DFT results

Li3VO4 (Pmn21) / PBEsol's harmonic phonons, and in part a learned potential's expansion of a structure that it relaxed and DFT didn't / band-gap ZPR -945 meV / band gap renormalization at 300 K relative to the static lattice -1138 meV / E_g temp. coefficient (near 300 K) -1.109 meV/K
K2ZrS3 (Cmc21) / PBEsol's harmonic phonons, and in part a learned potential's expansion of a structure that it relaxed and DFT didn't / band-gap ZPR -185 meV / band gap renormalization at 300 K relative to the static lattice -304 meV / E_g temp. coefficient (near 300 K) -0.624 meV/K